Crystal, Space group, Case, Theory, Remark, Result
CH2NH adsorbed on Ru(0001), -, -, RPBE//rev-vdW-DF2, the same calculation in rev-vdW-DF2 missed its lab check on binding energies, "harmonic ΔG_ads at 200 °C, 10 Pa 0.28 eV; harmonic ΔG_ads at 300 °C, 10 Pa 0.55 eV; harmonic ΔG_ads at 400 °C, 10 Pa 0.81 eV"
"hydroxylated m-ZrO2(-111) [4.5 bridging OH nm⁻², 0.8 OH nm⁻² → Cl]", -, "reaction OH(surface) + HCl(g) → Cl(surface) + H2O(g), surface unit cell of 1.33 nm²", rev-vdW-DF2//r2SCAN+rVV10, not checked against measurements, ΔEr averaged over coverage from 0 to this value -0.58 eV
"In-Ga-Zn oxide (amorphous, 3:2:1 metal atomic ratio)", -, "O atom (bonded to 2 In, 1 Ga and 1 Zn; 3.76 Å from the defect) at an O vacancy holding one H (charge +1; as H on metal; the missing O was bonded to 3 In and 1 Ga; nearest metals In at 1.9 Å, In at 2.2 Å, In at 2.6 Å, Ga at 2.7 Å and In at 3.8 Å)", r²SCAN, such values missed their lab check; a learned potential made the glass, nuclear quadrupole coupling constant C_Q of ¹⁷O -2.49 MHz; quadrupole asymmetry parameter η 0.57
low-density non-crystalline InGaZnO4 (mass density 5.24 g/cm³), -, "Zn atom (bonded to 4 O; 3.59 Å from the defect) at an O vacancy (charge 0; the missing O was bonded to 2 In and 1 Zn; nearest metals In at 1.6 Å, In at 1.7 Å, Zn at 2.2 Å, Ga at 3.2 Å and Zn at 3.3 Å)", LAK on r2SCAN geometries, such values missed their lab check; a learned potential made the glass, nuclear quadrupole coupling constant C_Q of ⁶⁷Zn 25.0 MHz
surface reaction CH3CH_ads → CH2CH_ads + H_ads on single-crystal Mo(321), -, -, r2SCAN+rVV10//rev-vdW-DF2, not checked against measurements, ΔE_rxn (species adsorbed separately) -0.93 eV
cubic As1 In1, F-43m, "1/2[1-10](111) slip, shuffle plane, 2% in-plane biaxial tension", HSE06 on r2SCAN geometries, not checked against measurements; the cell has little or no gap, "unstable stacking energy, atoms relaxed only perpendicular to the fault plane 948 mJ/m²"
B20 RuSi, -, antimony incorporated on the silicon sublattice (Sb_Si), r2SCAN with HSE06 band edges, "an unsure finite-size correction; a level near a band edge may be too shallow; spin-orbit coupling matters here, and is left out; may be too deep; only probably shallow; this method missed its lab check", (+/0) level relative to the valence band maximum 0.64 eV; (+/0) level's depth below the conduction band minimum 0.10 eV
non-crystalline SiO2 with 4.1 surface OH groups per square nanometer, -, "(2,4-dimethylpentadienyl)(ethylcyclopentadienyl)ruthenium adsorbed on a full inhibitor layer of trimethoxy(propyl)silane (bound by Si(nPr)(OMe)3 + H* → SiC5H13O2* + CH4O; 2.8 per nm²), less one molecule per cell,, surface cell area 1.45 nm², p = 10 Pa", transition-state theory on ωB97M-V//r2SCAN+rVV10, not checked against measurements; one patch of a glass that a learned potential made; the slab has a lower form; with estimated vibrations, "log10(equilibrium coverage) of the molecularly adsorbed species at 250 °C, as a fraction of sites and with reactions neglected -5.6"
diffusion of the interstitial H along the Σ9 (221)[1-10] symmetric tilt grain boundary in CsCl-type NiAl, -, -, PBEsol, not checked against measurements, "migration energy barrier in the [1-10] direction 0.43 eV; migration energy barrier in the [11-4] direction 0.72 eV; lowest-direction migration energy relative to bulk -0.13 eV; migration barrier in the easiest direction minus the bulk's, plus the segregation energy -0.66 eV"
an isolated pair of neutral Cd and Os atoms, -, "lowest electronic state found, spin-unrestricted", scalar-relativistic r2SCAN, -, expectation value of the S² operator with the atoms 0.4 Å apart 6.01; expectation value of the S² operator with the atoms 0.45 Å apart 2.01; expectation value of the S² operator with the atoms 0.5 Å apart 0.80; expectation value of the S² operator with the atoms 0.6 Å apart 0.84; expectation value of the S² operator with the atoms 0.7 Å apart 0.00; expectation value of the S² operator with the atoms 0.8 Å apart 2.01
gas-phase dissociative electron attachment e⁻ + SbPhCl2 → SbPhCl⁻ + Cl, -, -, B2GP-PLYP-D3(BJ)//ωB97X-D3(BJ), not checked against measurements, 0 K thermochemical threshold energy 1.69 eV
*SiBrCl2 → *SiCl2 + *Br on Mo5Si3(110) (Si-terminated), -, -, rev-vdW-DF2, this method missed its lab check, reaction barrier measured from the adsorbed reactant 0.19 eV
the gas-phase reaction Ir(Me-amd)(CO)2 + NH3 → Ir(NH2)(CO)2 + HMe-amd, -, "Me-amd: N,N'-dimethylacetamidinato", PBE0-D3(BJ), -, "absolute value of the TS imaginary frequency 966 cm-1; interatomic distance between nitrogen and hydrogen in the transition state, for the bond that breaks 1.253 Å; interatomic distance between iridium and nitrogen in the transition state, for the bond that breaks 3.292 Å; r‡(N···H), forming 1.293 Å; r‡(Ir···N), forming 2.091 Å"
the reaction CH3CH(CH2)CH3* → CH3C(CH2)CH3* + H* on Al-terminated RuAl(100), -, -, harmonic transition-state theory on rev-vdW-DF2, this method missed its lab check on barriers, "log10 of the rate constant of the forward reaction in s⁻¹ at 200 °C 4.1; log10 of the rate constant of the forward reaction in s⁻¹ at 300 °C 5.7; log10 of the rate constant of the forward reaction in s⁻¹ at 400 °C 6.8; log10 of the reverse rate constant in s⁻¹ at 300 °C, per site at unit coverages 9.0"
zinc-blende InP, F-43m, "vacancy of In next to interstitial H, charge -2, C3v symmetry", r²SCAN, -, "H–P bond length at the defect (64-site supercell, single k-point) 1.417 Å; net spin magnetic moment 0 μ_B"
the aqueous equilibrium [VO2(H2O)4]⁺ + C2H2O4 ⇌ [VO(C2HO4)(OH)(H2O)2]⁺ + 2 H2O, -, "ligand, in any protonation state: oxalate", LC-ωPBE-D3(BJ)/SMD//B3LYP-D4 with no outer waters, "not checked against measurements, and ωB97M-V/SMD's mean absolute error on binding constants is 8.1 log units", logarithmic equilibrium constant log K at 25 °C -1.1
amorphous HfO2 with 6.7 OH per nm², -, "butyltrihydroxysilane adsorbed, 1.19 nm² cell", HSE06-D3(BJ)//r2SCAN+rVV10, not checked against measurements; one patch of a glass that a learned potential made, molecular adsorption energy (negative if bound) -2.01 eV
zinc blende AlN with Nd on 25% of the cation sites, -, "stress-free, one quasi-random Al36Nd12N48 cell", HSE06 on r2SCAN+rVV10 geometries, not checked against measurements, energy referenced to the wurtzite polymorph 110.5 meV per formula unit
isolated neutral Y–W atom pair, -, "most stable electronic state found, E = 0 for the dissociated atoms", scalar-relativistic MP2, "not checked against measurements; lacks spin-orbit coupling, which matters here; less sure, as one determinant describes the pair poorly", interatomic potential at 2 Å -1.632 eV; interatomic potential at 2.2 Å -1.267 eV
cubic diamond (C), -, "carbon-hydrogen pair (C_i–H_i), charge +1, Cs symmetry, local vibrational mode: the highest of 6 found about its light atoms, mainly a stretch of C-H", r²SCAN, -, change in harmonic wavenumber upon deuteration at the defect's H site -1025.5 cm-1; harmonic H/D frequency ratio with the defect's H replaced by D 1.370; change in harmonic wavenumber when the defect's carbon-12 atom is replaced by carbon-13 -8.8 cm-1
isolated neutral Mg–Sn atom pair, -, "lowest-energy electronic solution found, head-on encounter, energy as ECM", scalar-relativistic Hartree-Fock, not checked against measurements, r_min at 1000 eV 0.524 Å; r_min at 3000 eV 0.3527 Å
a (001) superlattice of rutile TiO2 and ZrO2, -, "1 and 1 cation planes in turn, stress-free, space group Cmc21, the ideal rutile cell's axes a ≤ b, single domain at 0 K and fixed strain", LDA, "the same calculation in r2SCAN+rVV10 missed its lab check; the cell is polar, so this may be a frozen ferroelectric's response; undoped rutile TiO2 comes out much too soft", isotropic average of the static dielectric tensor 42.1; static dielectric constant perpendicular to the layers 44.2; εs along a 41.0; static dielectric tensor component εbb 41.0; c-axis static κ 44.2
N on O's site in amorphous In-Ga-Zn oxide (In:Ga:Zn = 1:2:1), -, "at an O site originally bonded to Ga at 1.82 Å, Ga at 1.87 Å, In at 2.08 Å", r²SCAN, "a learned potential made the glass; not checked against measurements, and a related check on crystals missed; the RPA puts such levels lower in energy; one site in one model", (+/-) level's depth below the conduction band minimum 0.87 eV
La_Hf + V_O complex at the (100)-plane 180° domain wall in Pca2₁ orthorhombic HfO2, -, "with the tetragonal pattern reversed and the polar layers in register, charge +1, defect at (0, 0, 0) and (0.25, -0.25, 0.25) of the non-polar parent's cell, 3-fold O site, one defect per 51 Å² of wall", PBEsol on r2SCAN+rVV10 geometries, "not checked against measurements; the defect's form is only metastable; uncorrected for its images' field, which can attract the wall", abs(ΔE) between the two domains 0.013 eV
isolated neutral K–Sc atom pair, -, "most stable electronic state found, E = 0 for the dissociated atoms", scalar-relativistic MP2, not checked against measurements, interatomic potential at 1.2 Å 44.18 eV; interatomic potential at 1.3 Å 31.21 eV; interatomic potential at 1.4 Å 22.19 eV; interatomic potential at 1.5 Å 15.91 eV; interatomic potential at 1.6 Å 11.46 eV; interatomic potential at 1.8 Å 6.020 eV
O1 Zn1, -, "palladium incorporated on the zinc sublattice (Pd_Zn), N↑ − N↓ equivalent to 2 μB at q = +2 and 3 μB at q = +1", HISS, "a lower electronic state was found; one vibration describes it poorly; such barriers missed their lab check, and real ones can be far lower", "classical activation energy for electron capture at charge +2, from the CC diagram 0.71 eV; ΔEb for hole capture, q = +1 (classical, from potential energy curves along the configuration coordinate) 0.62 eV"
amorphous In-Ga-Zn oxide (In:Ga:Zn = 5:1:3), -, "O atom (bonded to 2 In and 2 Zn; 2.86 Å from the defect) at interstitial H (charge -1; as H on metal; nearest metals In at 2.0 Å, In at 2.0 Å, Zn at 2.4 Å, Zn at 2.8 Å and In at 3.6 Å)", LAK on r2SCAN geometries, such values missed their lab check; a learned potential made the glass; usually not the lowest form at this charge, nuclear quadrupole coupling constant C_Q of ¹⁷O 1.66 MHz
the gas-phase ion-pair formation e⁻ + CH2Cl → CH2⁺ + Cl⁻ + e⁻, -, -, ωB97M-V//ωB97X-D3(BJ), not checked against measurements, 0 K thermochemical threshold energy 10.79 eV
gaseous MnF4⁺, -, "triplet, cation of: manganese tetrafluoride", ωB97X-D3(BJ), -, distance from the manganese centre to a ligand fluorine atom 1.624 Å; smallest ∠(F–Mn–F) 109 °; largest F–Mn–F bond angle 110 °
gaseous GeF4(OH2), -, name: aquatetrafluorogermanium, binary-encounter-Bethe (BEB) theory on Hartree-Fock orbitals with an ωB97M-V threshold, not checked against measurements, ⟨σ_ion v⟩ for Maxwellian electrons at kT_e = 2 eV 1.1e-17 m³/s; ⟨σ_ion v⟩ for Maxwellian electrons at kT_e = 3 eV 2.3e-16 m³/s; ⟨σ_ion v⟩ for Maxwellian electrons at kT_e = 5 eV 3.1e-15 m³/s; ⟨σ_ion v⟩ for Maxwellian electrons at kT_e = 10 eV 2.9e-14 m³/s
single HCl molecule on free-standing 1L h-BN with a triangular N-centred four-atom vacancy whose 6 edge atoms are replaced by O, -, -, transition-state theory on r2SCAN+rVV10, "not checked against measurements; rough, by a factor of ten or more; no tunnelling", "decadic logarithm of the sheet penetration rate (s⁻¹ per opening, from free gas at 1 bar, 25 °C) -23.1; per-pore permeation prefactor as log₁₀(A/s⁻¹), from the free gas at 25 °C and 1 bar 3.8; decadic logarithm of the sheet penetration rate (s⁻¹ per opening, from free gas at 1 bar, 400 °C) -7.5; per-pore permeation prefactor as log₁₀(A/s⁻¹), from the free gas at 400 °C and 1 bar 4.4"
polar orthorhombic (Pca21) Hf0.5Zr0.5O2 with Ti on 3.12% of the cation sites, -, "all stresses relaxed to zero, one SQS model Zr16Hf15TiO64, homogeneous (not domain-wall) switching with polar and spacer layers swapped", LDA, not checked against measurements; another path to the same state is lower, polarization reversal barrier 135.7 meV per formula unit